First-principles data

CH₃O on the (001) face of Al/Cu-terminated η2-CuAl in the b < c < a setting
functional: rev-vdW-DF2
shortest bond from adsorbate O to surface Al: 1.95 Å
C-H bond length within the adsorbate: 1.10 Å
C-O bond length within the adsorbate: 1.44 Å